DFT results

Crystal, Case, Theory, Remark, VBM depth below vacuum [eV]
SnSe, "sheet, +1.5% biaxial strain in its plane", r2SCAN, doubtful: it relaxed to a cell whose proportions differ from the given one's by over 8%, 4.9
PtSe2, sheet, PBE, -, 5.7
GST124, 2D sheet, LDA, doubtful, 5.2
WSSe, "2D sheet, uniaxially strained by +0.75% along a shortest lattice vector", HSE06, doubtful, 5.4
SnGe5S3Se3, 2D sheet, PBEsol, doubtful, 4.5
Si3H, "sheet, +2% biaxial strain in its plane", LDA, -, 4.9
tin disulfide, 2D sheet, LDA, -, 6.9
BiSbS3, 2D sheet, LDA, doubtful, 6.2
Mg2Cd2I5Cl3, "sheet, +2% biaxial strain in its plane", HSE06, -, 6.9
MoSeTe, "sheet, +1.2% biaxial strain in its plane", PBEsol, doubtful, 5.6
arsenic triselenide, "2D sheet, uniaxially strained by +1.6% along a shortest lattice vector", LDA, -, 5.5
ordered In0.5Ga0.5S, "2D sheet, biaxial in-plane strain ε = -2%", PBEsol, doubtful, 6.1
tungsten ditelluride, 2D sheet, PBE, -, 4.7
SbNbC2, "2D sheet, uniaxially strained in-plane by -1.2%, normal to a shortest lattice vector", PBEsol, doubtful, 5.9
MoSnHfS6, 2D sheet, HSE06, "doubtful: the step to a band edge, which was taken from another method's bands, may not hold here", 6.0
ordered InSe0.5S0.5, 2D sheet, HSE06@PBE, doubtful, 6.8
InTeI, "2D sheet, uniaxially strained by +3% along a shortest lattice vector", r2SCAN+D3(BJ), -, 6.5
cadmium iodide, "2D sheet, biaxial in-plane strain ε = +1%", LDA, -, 6.5
hafnium diselenide, 2D sheet, r2SCAN, -, 5.9
antimony telluride, "2D sheet, biaxial in-plane strain ε = +1.5%", PBE, -, 5.1
germanium monosulfide, "2D sheet, uniaxially strained by +0.75% along a shortest lattice vector", PBE, -, 5.1
molybdenum trioxide, "2D sheet, biaxial in-plane strain ε = +0.8%", revPBE, -, 8.5
SnSb2Te4, 2D sheet, r2SCAN, -, 5.0
ReVSe2S2, "2D sheet, uniaxially strained in-plane by +0.5%, normal to a shortest lattice vector", PBE, doubtful, 5.3
SnPtS3Se, "sheet, +1.5% uniaxial strain along a shortest lattice vector", PBE, doubtful, 6.3
ordered WS1.5Se0.5, "2D sheet, +4% uniaxial strain along the shortest lattice vector, other dimensions fixed", r2SCAN, doubtful, 5.5
InB2N3, "2D sheet, uniaxially strained in-plane by +1.5%, normal to a shortest lattice vector", PBE, -, 5.2
Bi2Sb4Se3Te6, sheet, PBEsol, -, 5.2
Sn2PNCl2, sheet, r2SCAN, doubtful, 6.0
Ge2SSe, sheet, LDA, -, 4.6
SnSSe, 2D sheet, PBE, doubtful, 6.0
YCl3, "sheet, +1.5% biaxial strain in its plane", HSE06@PBE, -, 9.4